{"formula": "MoCl adsorbate on Si-terminated Mo3Si(110) bearing 5.9 O atoms nm⁻²", "case": "slab cell with a surface area of 1.35 nm²", "xc": "rev-vdW-DF2", "d(Mo_ads–Si_surf), shortest [angstrom]": 2.41, "shortest bond between an Mo atom of the adsorbate and an Mo atom of the surface [angstrom]": 2.73, "Mo-Cl bond length of the adsorbed species [angstrom]": 2.27}
{"formula": "Mo(CH3NCH2)(N(CH3)2) adsorbed on Mo/Si-terminated tetragonal MoSi2(110)", "xc": "rev-vdW-DF2", "d(Mo_ads–Si_surf), shortest [angstrom]": 2.32, "shortest bond between an Mo atom of the adsorbate and an Mo atom of the surface [angstrom]": 2.96, "d(N_ads–Mo_surf), shortest [angstrom]": 2.20, "maximum Mo-C bond length within the adsorbate [angstrom]": 2.51, "maximum Mo-N bond length within the adsorbate [angstrom]": 2.11, "maximum C-N bond length within the adsorbate [angstrom]": 1.47}